DFT results

AgAuNi₂In₈ [P422] | PBEsol | mass per unit volume 9.371 g cm⁻³ | avg. NN distance rNN 2.779 Å | cell parameter a 6.675 Å | lattice parameter c 5.333 Å | average Ni-site bond length (10 nearest neighbors) 2.807 Å
Fe₄Ni₃ [Immm] | SevenNet-l3i5 (machine-learned potential) | Hill-averaged shear modulus GH 47.95 GPa | aggregate Young's modulus Y (VRH) 130.2 GPa
NbTe2, sheet | MS2 | DOS within ~0.2 eV of EF 0.717 states/eV per atom
InSbSe2 [I4/mcm] | PBE+D3(BJ) (remark: doubtful) | DOS within ~0.2 eV of EF 0.184 states/eV per atom
α-GeTe, ε_biax = -0.8% in the (0001) plane | WC | theoretical bandgap energy 0.32 eV; vs lab value: unstrained GeTe (R3m): optical gap = 0.8 eV (crystalline, approximate absorption edge, probably Burstein-shifted above the true gap)
Al3PAs2 [P3m1] | PBE | compression modulus 72 GPa
ZnIn₂Se₄ [I4̄] | PBEsol | E_f -0.56 eV atom⁻¹
Li4NaF5 [I4/mmm], +2.25% shear strain between [001] and [100] | PBEsol | avg. NN distance rNN 1.969 Å | shortest Li–neighbor distance in the first coordination shell 1.929 Å | longest Li bond length in the first coordination shell 2.222 Å